DFT results

Compound, Symmetry, Case, Method, Result
Al₂CuTi₃, P2/m, "neutral aluminum-on-copper antisite defect (AlCu), supercell size: 24 atoms", r2SCAN, density of electronic states g(E) within roughly 0.4 eV on either side of the Fermi level 0.864 states/eV per atom
CsCl-type CoSi, -, "cobalt-site indium (InCo), substituted fraction x = 1/16", SevenNet-0 (machine-learned potential), energy of substitution 3.54 eV
Sr5Bi2O2, P4/mmm, "Na substituting for Sr (14-fold site), 1 in 20", optB88-vdW, calculated maximum bandgap in the neighbourhood of the Fermi energy 0.716 eV; calculated occupied-unoccupied gap 0.000 eV
CeCs₂Cl₆, Fm3̄m, -, HISS, calculated band gap 4.00 eV
(112̄0)-oriented AuMn₄C₂As surface, P6̄m2, t_film = 4.4 Å, HSE12s, calculated band gap 0.00 eV
Zn₅CdSSe₅, Cm, "neutral vacant zinc site (VZn) (site 5 of 5), supercell size: 36 atoms", HSE06, calculated maximum bandgap in the neighbourhood of the Fermi energy 1.916 eV
Hg₂Mg₂SeTe₃, Cm, -, PBEsol, cell volume per atom 32.4 Å³ per atom
In₂CrSbO₈, Cmmm, -, HSE06, calculated maximum bandgap in the neighbourhood of the Fermi energy 1.576 eV; calculated occupied-unoccupied gap 1.576 eV; highest spin moment of any atom 1.082 μB
(110)-oriented ZnNiRhV surface, P4mm, t_film = 5.7 Å, HSE06, workfunction 4.70 eV
(110)-oriented Al₂CuRu surface, Fm3̄m, t_film = 8.4 Å, vdW-DF-C09, workfunction 4.65 eV
thiospinel Cr₂CuS₄, -, "copper-site aluminum (AlCu), substituted fraction x = 1/4", PBEsol, a-axis lattice constant 9.755 Å; average bond length at the dopant site (4 nearest neighbors) 2.262 Å; change in average atomic volume 2.154 %
(001)-oriented Ba₂GeO₄ surface, I4/mmm, t_film = 12.9 Å, r2SCAN, surface energy per unit area 0.38 J/m2
Y₃LaO₆, R3, "neutral vacant yttrium site (VY) (site 1 of 3), 30 atoms per supercell, pure elements as reference", MACE-MPA-0 (machine-learned potential), ΔEf 11.90 eV
rhombohedral CdHgZn2Te4, R3m, "substitutional B impurity at the Zn site (site 2 of 2), 1 in every 8 substituted", HSE06, energy of substitution 4.08 eV
AgAl7, Fm-3m, "Pd substituting for Ag, 1 in 4", HSE06, density of electronic states g(E) within roughly 0.4 eV on either side of the Fermi level 0.305 states/eV per atom
(101̄1)-oriented InPd₆La₂ surface, P3̄m1, t_film = 7.7 Å, HSE06, workfunction 2.78 eV